Simulation summary

crystal, case, method, net spin on all the Ga atoms [electrons], net spin on all the Mg atoms [electrons], net spin on all the O atoms [electrons], net spin on all the Sc atoms [electrons]
MgO (magnesium oxide), "Ga-Sc pair (Ga_Mg–Sc_Mg), q = -1, S = 1/2, approximately C_2v symmetry", DD-PBE0 on HSE06 geometries, 0.03, 0.10, 0.18, 0.69